DFT results

| Formula | Symmetry | Case | Method | Remark | Result |
|---|---|---|---|---|---|
| half-Heusler ZrPdPb | F-43m | temperature: 900, bands: hse06, carriers: holes, doping: 19 | strained cells' levels (r2SCAN, without spin-orbit coupling) | - | DP constant for holes 1.5 eV |
| Bi1 Te1 Y1 | P4/nmm, #129 | pair: Bi Te | a learned potential, in random cells that it relaxed and DFT didn't | - | ordering energy from a machine-learning potential, with cells relaxed by the potential rather than by DFT 184 meV atom⁻¹ |
| Ca2 In1 Ir2 | Immm, #71 | (001) surface plane | DFT-PBEsol | - | specific surface energy 0.90 J/m2 |
| Cr1 P1 | P6̄m2, #187 | - | DFT-r2SCAN | - | K0 210 GPa |
| Bi1 Cl1 Pb1 S3 | C2/m, #12 | - | r2SCAN+rVV10 | - | mean atomic volume 24.8 A^3/atom |
| SrAg2SiS4 | I222 | - | r2SCANh | - | net magnetization 0.00 Bohr magnetons per atom |
| In1 Se2 Tl1 | R3m, #160 | temperature: 300, bands: hse06, carriers: electrons, doping: 19 | AMSET without the carriers' screening of phonons (r2SCAN's bands fitted to HSE06's, with spin-orbit coupling) | - | Seebeck coefficient calculated with AMSET at 300 K and an electron concentration of 10¹⁹ cm⁻³ -235 uV/K; AMSET power factor at 300 K and optimal electron doping 13.2 μW/(cm K²); n-type PF_max at 300 K (AMSET, best axis) 16.2 μW/(cm K²); AMSET n-type PF_best/PF_worst at 300 K and the optimal doping for the best axis 1.4; maximum figure of merit zT under electron doping at 300 K using an assumed lattice thermal conductivity 0.24 |
| O3 Ti1 V1 | Pna2₁, #33 | - | r2SCAN+U with independent particles and r2SCAN+U's gap | - | variation of the optical absorption onset with polarisation 0.01 eV; independent-particle electronic dielectric constant 7.92; linear absorption coefficient at a wavelength of 589 nm 24.31 per μm; maximum theoretical power conversion efficiency (PCE) of a solar absorber layer 30 nm thick 14.1 % |
| B2 Co1 Mn1 | Pmc2₁, #26 | (102) surface plane | DFT-r2SCAN | - | specific surface energy 1.97 J/m2 |
| As1 Pd5 Sc1 | P4/mmm, #123 | - | DFT-r2SCAN | - | calculated band gap Eg 0.00 eV |
| Ra3GaN3 | Pnma | temperature: 900, bands: hse06, carriers: electrons, doping: 19 | AMSET without the carriers' screening of phonons (r2SCAN's bands fitted to HSE06's, without spin-orbit coupling) | - | AMSET-calculated electron mobility μe at 900 K 25 cm2/V·s; electron drift mobility along the second-best axis at T = 900 K from AMSET 28 cm2/V·s; Fröhlich scattering fraction for electrons in the impurity-free crystal at 900 K 97 %; polar optical phonon scattering rate of electrons in the pure crystal at 900 K 274.0 per ps; AMSET-calculated mobility at 900 K for an electron concentration of 10¹⁹ cm⁻³ 23 cm2/V·s; AMSET n-type conductivity at 900 K for n = 10¹⁹ cm⁻³ 37 S/cm |
| Cu1 N1 Sc2 | P4/mmm, #123 | - | DFT-PBEsol | - | phonon-limited resistivity along the most conductive direction at 300 K 16.96 micro-ohm cm; ratio of the largest to the smallest principal resistivity 35.41; resistivity due to phonon scattering at 77 K, calculated with Ziman's formula 2.08 micro-ohm cm; phonon-limited TCR at 300 K 0.432 % per K; Drude relaxation time at 300 K 17.1 fs; plasma frequency (PBEsol) 3.38 eV |
| orthorhombic InS | - | carriers: holes | HSE06 with spin-orbit coupling where it matters, at 300 K | - | HSE06 hole DOS mass 0.83 m0 |
| Rb3K3BaHfNb6O21 | P1 | - | DFT-r2SCAN | - | high-frequency relative permittivity 4.84; maximum zone-center phonon frequency with LO-TO splitting 855 cm-1; average frequency of the IR-active modes 187 cm-1 |
| Li2 Ni2 O6 Ti1 Zn1 | C2/m, #12 | - | DFT-r2SCAN | - | K0 163 GPa |
| Hf1 O6 Si2 | C2, #5 | - | DFT-r2SCAN | - | static relative permittivity 4.8 |
| Al2 F3 H3 | R32, #155 | - | DFT-r2SCAN | - | calculated band gap Eg 4.89 eV |
| Ba4 La1 O5 | I4, #79 | (130) surface plane | DFT-r2SCAN | - | electron work function 2.69 eV |
| ordered Mg₀.₇₅Zn₀.₂₅Sb₂ | C222, #21 | - | r2SCAN+rVV10 | - | enthalpy of formation -0.18 eV atom⁻¹ |
| N7 Zr6 | R3̄, #148 | - | DFT-r2SCAN | - | net magnetization 0.00 Bohr magnetons per atom |
| Ba1 Fe1 La1 O4 | I4mm, #107 | (001) surface plane | r2SCAN+U | may be polar | specific surface energy 0.86 J/m2 |
| CoNi3Ge3Sb9 | R-3 | - | DFT-r2SCAN | - | net magnetization 0.00 Bohr magnetons per atom |
| Ac1 Ca4 Ir1 | I4/m, #87 | - | DFT-r2SCAN | - | net magnetization 0.00 Bohr magnetons per atom |
| Ba4 Ga2 H2 Li2 P4 S2 Sr1 | Pc, #7 | (010) surface plane | DFT-r2SCAN | - | specific surface energy 0.58 J/m2 |
| Co1 Ir2 S3 Se1 | R3̄m, #166 | - | r2SCAN+rVV10 | - | net magnetization 0.00 Bohr magnetons per atom |
| B4 C2 Ni4 Sc1 Zr1 | P4/mmm, #123 | - | DFT-r2SCAN | - | enthalpy of formation -0.51 eV atom⁻¹ |
| Cu2 In2 S5 Zn1 | Cm, #8 | - | Boltzmann equation in r2SCAN | - | average lattice thermal conductivity at 300 K from the Boltzmann transport equation with r2SCAN 8.17 W/m-K; lowest principal lattice thermal conductivity at 300 K from the phonon Boltzmann equation with r2SCAN force constants 7.78 W/m-K; κph anisotropy ratio (max/min, 300 K, r2SCAN-BTE) 1.12; average relative linewidth ⟨Γ/ω⟩ at 300 K from the r2SCAN phonon Boltzmann equation 2.14 %; proportion of κL due to wave-like phonon tunnelling at 300 K (Boltzmann equation, r2SCAN) 1.65 % |
| As1 In2 P1 Sr1 | P2₁/m, #11 | - | r2SCAN+rVV10 | - | shear modulus of elasticity 29 GPa; Young's modulus E 73 GPa |
| O8 W3 Zn3 | Cm, #8 | - | r2SCAN+U | - | K0 192 GPa |
| HfS | I41md | - | Boltzmann transport at a constant relaxation time (r2SCAN's bands fitted to HSE06's, with spin-orbit coupling) | - | complexity factor (p-type, 10²⁰ carriers/cm³, 300 K) 2.3 |
| ordered Ge₀.₇₅Si₀.₂₅S₂ | P4̄, #81 | (112) surface plane | r2SCAN+rVV10 | - | specific surface energy 0.67 J/m2 |
| MoI3 | Pmmn | - | DFT-HSE06 | - | calculated band gap Eg 2.53 eV |